First-principles data

MgTbNi(001) slab (Cmcm, No. 63), 9.9 Å film
functional: GGA-PBEsol
calculated energy gap: 0.0 eV

Rb$_2$MgClBr$_3$(100) slab (Immm, No. 71), 7.5 Å film
functional: r2SCAN+D3(BJ)
calculated energy gap: 4.2 eV

Fe$_3$PtNi$_2$, film with its surfaces parallel to the (110) planes, about 7 Å thick (on the ordered crystal's own axes), with Mn for the outermost Fe
functional: HSE
calculated energy gap: 0.0 eV

TaNbAgS$_4$ (P3m1, No. 156), free-standing 2D crystal, 1 layer
functional: DFT-LDA
calculated energy gap: 0.0 eV

TiMoC(110) slab (I4$_1$md, No. 109), 6.0 Å film
functional: HSE
calculated energy gap: 0.0 eV

AgCd$_2$InSe$_4$ (Fmm2, No. 42)
functional: GGA-PBEsol
remark: doubtful: the gap is so narrow that the bands may be crossed or inverted
calculated energy gap: 0.1 eV

InAl3P2As2 (R3m), (11-20) surface, 4.0 Å film
functional: HSE
calculated energy gap: 2.7 eV

Fe$_2$Ge, film with its surfaces parallel to the (10$\bar{1}$0) planes, about 11 Å thick, with Co for the outermost Fe
functional: HSE12s
calculated energy gap: 0.0 eV

Ti$_3$Mo$_2$Pt(010) slab (Cmmm, No. 65), 19.9 Å film
functional: HSE
calculated energy gap: 0.0 eV

Mg$_2$LaZn$_2$Sn$_2$, film with its surfaces parallel to the (11$\bar{2}$0) planes, about 9 Å thick (on the ordered crystal's own axes)
functional: HSE
calculated energy gap: 0.0 eV

AgSn4Sb5 (I4/mmm), (001) surface, 15.0 Å film
functional: GGA-PBEsol
calculated energy gap: 0.0 eV

KLiCu$_2$Cl$_4$(100) slab (I222, No. 23), 12.7 Å film
functional: HSE
calculated energy gap: 4.0 eV